Calculated properties

| compound | system | method | remark | log10 of the forward rate constant from the adsorbed state (s⁻¹) at 400 °C |
|---|---|---|---|---|
| hydroxylated monoclinic HfO2(-111), with 2.3 terminal OH and 2.3 bridging OH per nm² | reaction O-H* + MoO2Cl2 → O-MoO2Cl* + HCl at a full inhibitor layer of butanethiol (bound by BuSH + OH* → C4H9S* + H2O; 3.8 per nm²), 1.31 nm² cell, gas at 10 Pa | transition-state theory on optB88-vdW//r²SCAN+rVV10 | not checked against measurements; from a constrained structure, not a true saddle; the inhibitors move aside, over an unknown barrier; the products lie above the transition state; with estimated vibrations | 2.4 |